compound & symmetry & system & theory & remark & result \\
\hline
Mn$_{4}$LiCo$_{7}$Si$_{4}$ & Immm & two dopants in close proximity & HSEsol & - & mean density of states in a window of roughly ±0.4 eV centred on E$_{F}$ 0.229 states/eV per atom; degree of spin polarisation around E$_{F}$ 28.76 %; total magnetization of the cell 42.27 μ_B; largest local magnetic moment (spin contribution) 3.640 μ_B \\
CaZn3Ga & I4mm & Pb substituting for Ga, 1 in 5 & AM05 & - & mean density of states in a window of roughly ±0.4 eV centred on E$_{F}$ 0.392 states/eV per atom \\
Sr$_{2}$MgAg$_{4}$Ga$_{3}$ & P-4m2 & - & r²SCAN+D3(BJ)-ATM & - & mean density of states in a window of roughly ±0.4 eV centred on E$_{F}$ 0.484 states/eV per atom \\
W$_{2}$TiMoTe$_{8}$ & Pmm2 & neutral missing W atom (site 1 of 2), simulation box of 24 atoms & DFT-HSE06 & - & mean density of states in a window of roughly ±0.4 eV centred on E$_{F}$ 0.430 states/eV per atom \\
InGa4AlN3As3 & P3 & - & BEEF-vdW & - & mean density of states in a window of roughly ±0.4 eV centred on E$_{F}$ 0.179 states/eV per atom; mixing energy relative to Ga$_{5}$AlN$_{3}$As$_{3}$ and In$_{5}$AlN$_{3}$As$_{3}$ in the P31m structure -71.56 meV/atom \\
Hf$_{2}$Zr$_{3}$CrN$_{6}$ & P-3m1 & Ti dopant on a Zr site (site 2 of 2), 1 out of 9 & DFT-PBEsol & - & mean density of states in a window of roughly ±0.4 eV centred on E$_{F}$ 0.305 states/eV per atom; degree of spin polarisation around E$_{F}$ -15.20 %; total magnetization of the cell 5.311 μ_B; largest local magnetic moment (spin contribution) 1.776 μ_B \\
La$_{14}$YAl & P4/mmm & neutral missing La atom (site 1 of 5), simulation box of 32 atoms & DFT-r2SCAN & - & mean density of states in a window of roughly ±0.4 eV centred on E$_{F}$ 1.418 states/eV per atom \\
Mg3Y3PdAuCu & P3 & neutral Y-on-Mg antisite, 27-atom cell & SG4 & - & mean density of states in a window of roughly ±0.4 eV centred on E$_{F}$ 0.781 states/eV per atom \\
Ti$_{3}$GaC & Cmmm & - & BEEF-vdW & - & mean density of states in a window of roughly ±0.4 eV centred on E$_{F}$ 0.702 states/eV per atom \\
Ba2As & Pnma & Ge substituting for As, 1 in 8 & HISS & - & mean density of states in a window of roughly ±0.4 eV centred on E$_{F}$ 0.583 states/eV per atom \\
Ca$_{2}$Sc$_{2}$AlZn$_{7}$ & Pm & distant dopant pair & MS-PBEl & doubtful: the average over energy may be far from the value at the Fermi level itself, and can even change the other way & mean density of states in a window of roughly ±0.4 eV centred on E$_{F}$ 0.510 states/eV per atom \\
BaZrP$_{2}$ & C2/m & - & DFT-r2SCAN & - & mean density of states in a window of roughly ±0.4 eV centred on E$_{F}$ 0.161 states/eV per atom; Hill-averaged shear modulus G$_{H}$ 47.05 GPa; Young's modulus E in the Hill approximation 116.7 GPa; isotropic Poisson ratio (VRH) 0.241; longitudinal sound velocity v$_{l}$ (polycrystalline) 5.344 km/s; polycrystalline shear wave velocity 3.123 km/s \\
CrRh$_{3}$ & Pm-3m & Cd dopant on a Cr site, 1 out of 8 & DFT-r2SCAN & - & mean density of states in a window of roughly ±0.4 eV centred on E$_{F}$ 0.959 states/eV per atom; degree of spin polarisation around E$_{F}$ 22.14 %; total magnetization of the cell 11.36 μ_B; largest local magnetic moment (spin contribution) 2.858 μ_B \\
Ti$_{3}$TaC & C2/m & O dopant on a C site, 1 out of 6 & r²SCAN+rVV10 & - & mean density of states in a window of roughly ±0.4 eV centred on E$_{F}$ 0.863 states/eV per atom \\
Al$_{3}$N$_{2}$As & P3m1 & neutral interstitial Al, simulation box of 48 atoms & DFT-r2SCAN & - & mean density of states in a window of roughly ±0.4 eV centred on E$_{F}$ 0.118 states/eV per atom \\
TiNi$_{9}$Si$_{2}$ & P4/mmm & neutral missing Ti atom, simulation box of 48 atoms & DFT-PBEsol & - & mean density of states in a window of roughly ±0.4 eV centred on E$_{F}$ 0.819 states/eV per atom \\
SrPdRhGe$_{2}$ & P4/nmm & - & DFT-PBEsol & - & mean density of states in a window of roughly ±0.4 eV centred on E$_{F}$ 0.440 states/eV per atom \\
Ni$_{6}$In$_{2}$N & P4/mmm & - & WC & - & mean density of states in a window of roughly ±0.4 eV centred on E$_{F}$ 0.773 states/eV per atom \\
Mn$_{3}$Al$_{10}$ & P6$_{3}$/mmc & As dopant on an Al site (12-fold site), 1 out of 20 & DFT-PBEsol & - & mean density of states in a window of roughly ±0.4 eV centred on E$_{F}$ 0.596 states/eV per atom; total magnetization of the cell 0.000 μ_B; largest local magnetic moment (spin contribution) 0.000 μ_B \\
Sn$_{3}$Ge$_{3}$Si & P1 & neutral missing Si atom (site 1 of 2), simulation box of 42 atoms & DFT-r2SCAN & - & mean density of states in a window of roughly ±0.4 eV centred on E$_{F}$ 0.145 states/eV per atom \\
VSe2 & Cmce & - & v2-sregTM & - & mean density of states in a window of roughly ±0.4 eV centred on E$_{F}$ 0.347 states/eV per atom; degree of spin polarisation around E$_{F}$ -25.02 %; largest local magnetic moment (spin contribution) 1.017 μ_B \\
Mg$_{3}$RuPd$_{2}$Sn$_{3}$ & P-62m & Ga dopant on a Sn site, 1 out of 9 & DFT-HSE06 & - & mean density of states in a window of roughly ±0.4 eV centred on E$_{F}$ 0.327 states/eV per atom \\
SrRhZnIn & R3m & Ir substituting for Rh, 1 in 8 & DFT-r2SCAN & - & mean density of states in a window of roughly ±0.4 eV centred on E$_{F}$ 0.511 states/eV per atom \\
AgCuIn$_{4}$ & Fmmm & neutral missing Cu atom, simulation box of 24 atoms & DFT-r2SCAN & - & mean density of states in a window of roughly ±0.4 eV centred on E$_{F}$ 0.378 states/eV per atom \\
Hf$_{2}$Zr$_{3}$Sb$_{3}$ & P6$_{3}$/mcm & - & HISS & - & mean density of states in a window of roughly ±0.4 eV centred on E$_{F}$ 0.662 states/eV per atom \\
A15 Nb3Ge & Pm-3n & Sc substituting for Ge, 1 in 8 & BEEF-vdW & - & mean density of states in a window of roughly ±0.4 eV centred on E$_{F}$ 1.030 states/eV per atom \\
Ti$_{3}$WAl$_{2}$ & P4/mmm & - & MS1 & - & mean density of states in a window of roughly ±0.4 eV centred on E$_{F}$ 0.652 states/eV per atom \\
La2Co3PtAs4 & P-4m2 & neutral Co-on-La antisite, 30-atom cell & DFT-r2SCAN & - & mean density of states in a window of roughly ±0.4 eV centred on E$_{F}$ 0.500 states/eV per atom; degree of spin polarisation around E$_{F}$ -7.99 %; total magnetization of the cell 6.346 μ_B; largest local magnetic moment (spin contribution) 1.851 μ_B \\
PdAlPb & F-43m & - & DFT (LDA) & - & mean density of states in a window of roughly ±0.4 eV centred on E$_{F}$ 0.349 states/eV per atom \\
Ag2AsS3 & Cm & Cl substituting for S (next to 2 Ag and 2 As), 1 in 15 & r²SCAN+SOC & - & mean density of states in a window of roughly ±0.4 eV centred on E$_{F}$ 0.007 states/eV per atom \\
Nb$_{3}$CN$_{2}$ & P-6m2 & P dopant on a N site (site 2 of 3), 1 out of 16 & OFR2 & - & mean density of states in a window of roughly ±0.4 eV centred on E$_{F}$ 0.428 states/eV per atom \\
NbNi2Al & P4/mmm & - & DFT-r2SCAN & - & mean density of states in a window of roughly ±0.4 eV centred on E$_{F}$ 0.658 states/eV per atom \\